mBEEF run on As7P5Ru3 (#1) (remark: doubtful: it includes the strain energy of another functional's geometry) finished: ΔH_mix relative to RuP4 (P-1) and RuAs4 (P-1) = 36.52 meV/atom